DFT results

Q: What does r²SCAN give for Mg2ZnO3 (P-3m1, no. 164) (-1.2% [0001] uniaxial strain)?
A: The energy relative to the unstrained cell is 1.332 meV/atom and the uniaxial stress, positive in tension is -3.774 GPa.